Calculated properties

Task: estimate the HSE12 result for rhombohedral W<sub>2</sub>Co<sub>3</sub>Cu [R-3m, no. 166].
Answer: elastic constant C13 146.5 GPa, elastic constant C33 399.0 GPa, elastic constant C44 56.50 GPa, largest spin moment on one atom 2.245 μB, Poisson's ratio (Hill average) 0.340 and longitudinal speed of sound in a polycrystal 5.138 km/s

Task: estimate the PET-OMat-S (machine-learned potential) result for monoclinic Li<sub>2</sub>PbSnS<sub>2</sub>Se<sub>2</sub> [P2, no. 3] ((001) biaxial strain, ε = -0.75%) (remark: doubtful: it relaxed to a cell whose proportions differ from the given one's by over 8%).
Answer: volume 24.8 Å³/atom